Computed values

r2SCAN+rVV10 gives the band of the wag of SiH2 bonded to C and Ge (mixed with the rock of CH3 bonded to Si; Si-C stretch of CH3 bonded to Si; one mode per cell) at the reacting site after the step SiH3CH3(g) → SiH2CH3* + H* (at the two atoms of one dimer (bare Si and bare Ge)) on clean Si(001)-2×1 (2.4 nm² cell) (remark: the product may have lower forms) a harmonic frequency of 669 1/cm and an ω_harm (D in place of H) of 492 1/cm.
rev-vdW-DF2 predicts that the band of the bend of SH bonded to Hf and Zn (the 3rd highest in wavenumber of 4 such; one mode per cell) at the reacting site after the step S-H* + HfCl4 → S-HfCl3* + HCl on ZB ZnS(110) at a coverage of 1 H2S per top-layer Zn (2/3 as H2S*, 1/3 as SH* + H*) (supercell cross-section 1.2 nm²) (remark: the product may have lower forms) has a harmonic frequency of 416 1/cm.
r2SCAN+rVV10 predicts that the band of the N-H stretch of weakly hydrogen-bonded NH bonded to Ru and Si (one mode per cell) at the reacting site after the step N-H* + Ru(EtCp)(dmpd) → N-Ru(EtCp)* + Hdmpd (dmpd = 2,4-dimethylpentadienyl) on β-Si3N4(0001) covered with NH2 (6.0 nm⁻²) and NH (6.0 nm⁻²) (supercell cross-section 1.5 nm²) (remark: such values missed their lab check in r2SCAN+rVV10; the product may have lower forms) has a harmonic frequency of 3527 1/cm and an ω_harm (D in place of H) of 2581 1/cm.
rev-vdW-DF2 predicts that the band of the antisymmetric deformation of CH3 bonded to C (6 modes per cell) at the reacting site after the step O-HfCl3* + tBuOH → O-HfCl2(OtBu)* + HCl (earlier: HfCl4 binds at O-H and loses Cl as HCl) on α-cristobalite SiO2(101) with 4.9 single silanols per nm² (1.6 nm² cell) (remark: such values missed their lab check in r2SCAN+rVV10; the product may have lower forms) has an ω_harm (intensity-weighted mean) of 1451 1/cm.
DFT (r2SCAN) gives the complex formed by a native oxygen interstitial and tungsten incorporated on the indium sublattice (O_{i}–W_{In}) in bixbyite In2O3 (charge +3, C1 symmetry, further mode above the host's phonon bands: the 2nd highest of 3, largest on an O with 1 W, 3 In and 3 O as neighbours) a harmonic vibrational frequency of 659 1/cm.
HSE06 at r2SCAN's lattice gives the complex formed by fluorine in an interstitial position and cadmium incorporated on the gallium sublattice (F_{i}–Cd_{Ga}) in hexagonal GaN (charge -1, C1 but nearly Cs symmetry, local vibrational mode: the highest of 8, mostly of atoms other than the defect's F) a harmonic vibrational frequency of 845 1/cm.
RPBE at r2SCAN's lattice predicts that Ta on Hf's site next to interstitial H in monoclinic HfO2 in P21/c (charge -1, C1 symmetry, local vibrational mode: the 2nd highest of 3) has a harmonic vibrational frequency of 1276 1/cm.
HSE06 at r2SCAN's lattice predicts that B on Mg's site next to N on O's site in MgO in Fm-3m (charge -2, C4v symmetry, local vibrational mode: the only one, mainly a stretch of B-N) (remark: its lab check passed, but had no case like this) has a harmonic vibrational frequency of 1455 1/cm.
hybrid DFT (HSE06) predicts that the complex formed by hydrogen in an interstitial position and molybdenum incorporated on the tungsten sublattice (H_{i}–Mo_{W}) in 2H-WS2 in P63/mmc (2H polytype, at the measured lattice, charge -1, Cs symmetry, local vibrational mode: the 2nd highest of 4, a bend or wag of H across its bond to S) has a harmonic vibrational frequency of 870 1/cm.
DFT (r2SCAN) predicts that the complex formed by silicon on the carbon site and sulfur incorporated on the carbon sublattice (Si_{C}–S_{C}) in 4H-SiC (4H polytype, charge 0, C1 symmetry, local vibrational mode: the 3rd highest of 3, in a phonon gap) (remark: its lab check passed, but had no case like this) has a harmonic vibrational frequency of 653 1/cm and an ω_harm (defect ²⁸Si → ³⁰Si) of 645 1/cm.
HSE06 at r2SCAN's lattice gives the complex formed by silicon incorporated on the aluminum sublattice and oxygen incorporated on the arsenic sublattice (Si_{Al}–O_{As}) in zinc-blende AlAs in F-43m (charge 0, C3v symmetry, local vibrational mode: the highest of 8, 2-fold degenerate) a harmonic wavenumber for a supercell of 64 lattice sites with single-k-point sampling of 502 1/cm.
DFT (PBEsol) gives the band of the rock of CH2 bonded to C and three Ru (one mode per cell) at the reacting site before the step Et* → CH2=CH2* + H* (earlier: Et is adsorbed alone) on bare (0001)-oriented Ru (supercell cross-section 1.0 nm²) (remark: such values missed their lab check in r2SCAN+rVV10) a harmonic frequency of 586 1/cm.
RPBE at r2SCAN's lattice gives the complex formed by hydrogen in an interstitial position and aluminum incorporated on the germanium sublattice (H_{i}–Al_{Ge}) in alpha-quartz GeO2 in P3121 (charge 0, C1 symmetry, local vibrational mode: the highest of 6, mainly a stretch of O-H) a harmonic vibrational frequency of 3375 1/cm.
HSE06 at r2SCAN's lattice predicts that Ga on As's site next to Si on As's site in zinc-blende GaAs in F-43m (charge -1, Cs symmetry, local vibrational mode: the 2nd highest of 3) (remark: the structure may be metastable in r2SCAN) has a harmonic wavenumber for a supercell of 64 lattice sites with single-k-point sampling of 389 1/cm.
DFT (r2SCAN) predicts that the complex formed by nitrogen incorporated on the oxygen sublattice and germanium incorporated on the lanthanum sublattice (N_{O}–Ge_{La}) in A-La2O3 (charge 0, at a 4-fold site of O, C1 but nearly Cs symmetry, local vibrational mode: the 2nd highest of 2 found about its light atoms, mostly of atoms other than the defect's N) (remark: its lab check passed, but had no case like this; may lie within the host's longitudinal optical band) has a harmonic vibrational frequency of 570 1/cm.
RPBE predicts that As on Ge's site next to N on Ge's site in diamond-cubic Ge in Fd-3m (at the measured lattice, charge 0, C3v symmetry, local vibrational mode: the only one, 2-fold degenerate) has a harmonic wavenumber for a supercell of 64 lattice sites with single-k-point sampling of 568 1/cm.
r2SCAN+rVV10 predicts that a gain peak (mostly the C-O stretch of O bonded to C and W; the lower in wavenumber of 2 such) in the infrared difference spectrum (after less before, reacting groups only, field normal to the surface, 20 cm-1 line width) of the step Ru(dmbd)(CO)3 → Ru(dmbd)(CO)2* + CO* (dmbd = 2,3-dimethylbutadiene) on bare (110)-oriented W (supercell cross-section 1.1 nm²) (remark: such values missed their lab check in r2SCAN+rVV10; the product may have lower forms) has a harmonic frequency of 1385 1/cm.
DFT (r2SCAN) gives the complex formed by oxygen incorporated on the sulfur sublattice and fluorine incorporated on the sulfur sublattice (O_{S}–F_{S}) in molybdenite (MoS2) in P63/mmc (2H polytype, at the measured lattice, charge 0, Cs symmetry, local vibrational mode: the 4th highest of 4, in a phonon gap) (remark: its lab check passed, but had no case like this) a harmonic vibrational frequency of 261 1/cm.
r2SCAN+rVV10 predicts that a loss peak (mostly the O-H stretch of OH bonded to two Al; the higher in wavenumber of 2 such) in the infrared difference spectrum (after less before, reacting groups only, field normal to the surface, 20 cm-1 line width) of the step O-H* + (O)2HfCl2* → (O)3HfCl* + HCl (earlier: HfCl4 binds at O-H and loses Cl as HCl, then the grafted group loses Cl as HCl to another O-H) on OH-terminated α-Al2O3(0001) with 15.3 bridging OH nm⁻² (supercell cross-section 1.4 nm²) (remark: such values missed their lab check in r2SCAN+rVV10; the product may have lower forms) has a harmonic frequency of 3805 1/cm.
DFT (r2SCAN) predicts that the complex formed by nitrogen on the oxygen site and boron incorporated on the silicon sublattice (N_{O}–B_{Si}) in sinoite (Si2N2O) (charge +2, C1 symmetry, local vibrational mode: the 2nd highest of 2) (remark: its lab check passed, but had no case like this; the ground state's spin is unsure) has a harmonic vibrational frequency of 1397 1/cm, a harmonic vibrational frequency with the defect's ¹⁴N replaced by ¹⁵N of 1379 1/cm, a harmonic local-mode frequency with boron-10 substituted for the defect's boron-11 atom of 1401 1/cm and a vibrational frequency in the harmonic approximation with an N at 1.28 Å from the defect's N labeled as ¹⁵N rather than ¹⁴N of 1376 1/cm.
r2SCAN+rVV10 predicts that the band of the symmetric C-H stretch of CH2 bonded to C and O (3 modes per cell) at the reacting site after the step O-H* + Si(OEt)4 → O-Si(OEt)3* + EtOH on a-InGaZnO4 terminated by OH at an areal density of 6.9 nm⁻² (supercell cross-section 1.2 nm²) (remark: such values missed their lab check in r2SCAN+rVV10; one small patch, and a learned potential made the glass; the product may have lower forms) has an ω_harm (intensity-weighted mean) of 3007 1/cm, a band position with Morse anharmonic correction of 2875 1/cm and an ω_harm (D in place of H) of 2187 1/cm.
r2SCAN+rVV10 gives a gain peak (mostly the symmetric C-H stretch of CH3 bonded to Si; the higher in wavenumber of 2 such) in the infrared difference spectrum (after less before, reacting groups only, field normal to the surface, 20 cm-1 line width) of the step O-H* + SiMe3(NMe2) → O-SiMe3* + HNMe2 on Y2O3(111) (bixbyite, hydroxylated, 3.1 bridging OH/nm²) (supercell cross-section 1.9 nm²) (remark: such values missed their lab check in r2SCAN+rVV10; the product may have lower forms) a harmonic frequency of 2979 1/cm.
DFT (PBEsol) predicts that the band of the C-H stretch of CH3 bonded to N (the lower in wavenumber of 2 such; one mode per cell) at the reacting site after the step SiMe3(NMe2) → SiMe3* + NMe2* on bare InP(110) (supercell cross-section 1.5 nm²) (remark: the product may have lower forms) has a harmonic frequency of 2825 1/cm.
rev-vdW-DF2 predicts that the band of the antisymmetric Hf-N stretch of N bonded to two C and Hf (mixed with the rock of CH3 bonded to N; skeletal bend at N bonded to two C and Hf; 2 modes per cell) at the reacting site after the step O-H* + Hf(NMe2)4 → O-Hf(NMe2)3* + HNMe2 on AlN(10-10), with one OH on each top Al and one H on each top N (0.9 nm² cell) (remark: the product may have lower forms) has an ω_harm (intensity-weighted mean) of 511 1/cm.